compound	symmetry	case	theory	result
Ca2Rh2In7Sn	P1	close pair	optB88-vdW	D(E) averaged from about 0.4 eV below to about 0.4 eV above EF 0.297 states/eV per atom
MgY3Ir3Zn2	Amm2	(010) surface, 6.1 Å film	HSE12s	work function Φ 3.12 eV
monoclinic Co₂FeZr	C2/m	-	r2SCAN	lattice constant a 8.563 Å; b lattice parameter 4.944 Å; unit-cell edge length c 8.254 Å
Mg2SiO4	P-3m1	Pd substituting for Mg (site 1 of 2), 1 in 8	r2SCAN	substitution energy E_sub 5.99 eV
Al2In2PAsSb2	Amm2	-	WC	volume 28.0 Å³/atom
ScPdP	P31m	Pt substituting for Pd, 1 in 9	r2SCAN	substitution energy E_sub -0.08 eV
monoclinic SiSe₂ (silicon(IV) selenide)	P2₁/c	rhenium on the silicon site (site 2 of 2), site fraction 1/8	rVV10	total magnetic moment per cell 1 μB; highest spin moment of any atom 0.524 μB
fcc gold	-	substitutional silicon, site fraction 1/27	LDA	D(E) averaged from about 0.4 eV below to about 0.4 eV above EF 0.330 states/eV per atom
triclinic Au₃Ba₄	P1̄	hafnium on the barium site (5-fold site), site fraction 1/20	HSE06	D(E) averaged from about 0.4 eV below to about 0.4 eV above EF 0.660 states/eV per atom
orthorhombic I₅In₄Tl	Immm	-	r2SCAN	lattice constant a 4.943 Å; b lattice parameter 6.989 Å; unit-cell edge length c 24.71 Å
PbSnSe2	P4/nmm	(100) surface, 8.7 Å film	rev-vdW-DF2	valence band maximum below the vacuum level 4.48 eV
VCrFeSi	F-43m	neutral V-on-Fe antisite, 32-atom cell, from the pure elements	MACE-MPA-0 (machine-learned potential)	ΔEf 0.55 eV
tetragonal Bi₃In₄Sb	I4mm	-	MACE-MPA-0 (machine-learned potential)	formation energy -0.01 eV per atom
monoclinic AgAsO₂	C2	-	r2SCAN	arithmetic mean of the Voigt and Reuss shear moduli 17.00 GPa; aggregate Young's modulus Y (VRH) 45.75 GPa; polycrystalline Poisson's ratio ν (Hill average) 0.346; polycrystalline shear wave velocity 1.781 km s⁻¹; Debye temperature ΘD from the average sound velocity 233.4 K
orthorhombic Hf₅Ru₆Sn(001) surface	Immm	t_film = 20.4 Å	HSE06	D(E) averaged from about 0.2 eV below to about 0.2 eV above EF 0.234 states/eV per atom
orthorhombic Fe₇Mn	Cmmm	-	PBEsol	incompressibility 227 GPa
orthorhombic Co₂Mo(001) surface	Cmcm	t_film = 4.1 Å	PBEsol	D(E) averaged from about 0.2 eV below to about 0.2 eV above EF 1.248 states/eV per atom; spin polarization P close to the Fermi level -12.47 %; highest spin moment of any atom 0.885 μB
ordered Sb₂S₀.₅Te₂.₅	-	neutral tellurium vacancy (site 5 of 5) in a sheet, simulation box of 20 atoms	HISS	calculated maximum gap around the Fermi energy 0.468 eV; calculated energy gap between occupied and unoccupied states 0.468 eV
rhombohedral ordered Hf₀.₇₅Ti₀.₂₅S₂	R3̄m	-	HSE06	calculated energy gap 0.73 eV
monoclinic NaPSe₃	C2/m	-	r2SCAN	volume 26.8 Å³/atom
ZrVNb6	Amm2	-	HSE06	D(E) averaged from about 0.4 eV below to about 0.4 eV above EF 1.217 states/eV per atom
monoclinic As₂BiSbSc₂Y₂	Pm	-	PET-OMat-S (machine-learned potential)	volume 25.5 Å³/atom
triclinic ordered Y₂Mg₃Si₀.₅Ge₁.₅	P1	-	r2SCAN	volume 22.5 Å³/atom
tetragonal CdKNaS₄Sn(100) surface	I4̄	t_film = 7.0 Å	HSE06	surface formation energy 0.28 J/m²